DFT-LDA run on hexagonal SnAlMg6 (P-6m2), Ag_Mg defect (site 2 of 2), 1 in 18 finished: density of electronic states g(E) within roughly 0.4 eV on either side of the Fermi level = 0.426 states/eV per atom
GGA-PBE run on hexagonal tungsten mononitride (WN) (P63mc), (10-10) surface, 5.0 Å film (remark: doubtful) finished: density of electronic states g(E) within roughly 0.4 eV on either side of the Fermi level = 0.792 states/eV per atom
GGA-PBE run on cubic Ni2Y (Fd-3m), Rh_Ni defect, 1 in 16 finished: density of electronic states g(E) within roughly 0.4 eV on either side of the Fermi level = 0.741 states/eV per atom
revTPSS run on monoclinic Nb2Ta3C5 (C2/m), neutral v_C defect (site 1 of 3), 30-atom cell finished: density of electronic states g(E) within roughly 0.4 eV on either side of the Fermi level = 0.339 states/eV per atom
r²SCAN run on rhombohedral Al4CuPt (R-3m) finished: density of electronic states g(E) within roughly 0.4 eV on either side of the Fermi level = 0.335 states/eV per atom
GGA-PBEsol run on tetragonal Al4CuRu (P4/mmm), neutral v_Cu defect, 24-atom cell finished: density of electronic states g(E) within roughly 0.4 eV on either side of the Fermi level = 0.388 states/eV per atom
GGA-PBEsol run on diamond-cubic germanium (Fd-3m) finished: density of electronic states g(E) within roughly 0.4 eV on either side of the Fermi level = 0.037 states/eV per atom
GGA-PBEsol run on ZrTiN2 (C2/m), Hf substituting for Zr (site 2 of 2), 16.7% Hf finished: density of electronic states g(E) within roughly 0.4 eV on either side of the Fermi level = 0.393 states/eV per atom
GGA-PBEsol run on HfZrTi2N2 (Cmmm) finished: density of electronic states g(E) within roughly 0.4 eV on either side of the Fermi level = 0.513 states/eV per atom, G_H = 111.1 GPa, isotropic Young's modulus in the Voigt–Reuss–Hill (VRH) scheme = 282.4 GPa, ν_H = 0.271, longitudinal wave speed c_L in a polycrystal = 6.671 km/s, shear sound speed (polycrystalline) = 3.738 km/s
r²SCAN run on orthorhombic Ti3HfN4 (Cmmm) finished: density of electronic states g(E) within roughly 0.4 eV on either side of the Fermi level = 0.406 states/eV per atom
r²SCAN run on A15 IrV3 finished: density of electronic states g(E) within roughly 0.4 eV on either side of the Fermi level = 0.726 states/eV per atom
PW91 run on tetragonal Ag2LaLi (P4/mmm) finished: density of electronic states g(E) within roughly 0.4 eV on either side of the Fermi level = 0.636 states/eV per atom
r²SCAN run on cubic TiSc3N4 (Pm-3m), neutral v_Sc defect, 32-atom cell finished: density of electronic states g(E) within roughly 0.4 eV on either side of the Fermi level = 0.106 states/eV per atom
DFT-LDA run on TaSeS, two-dimensional (2D) nanosheet (remark: doubtful) finished: density of electronic states g(E) within roughly 0.4 eV on either side of the Fermi level = 0.615 states/eV per atom
r²SCAN run on trigonal Al10MoW (P312), neutral v_Al defect (site 2 of 5), 36-atom cell finished: density of electronic states g(E) within roughly 0.4 eV on either side of the Fermi level = 0.262 states/eV per atom
DFT-LDA run on rhombohedral Hf5C4N (R-3m), neutral O_i defect, 30-atom cell finished: density of electronic states g(E) within roughly 0.4 eV on either side of the Fermi level = 0.169 states/eV per atom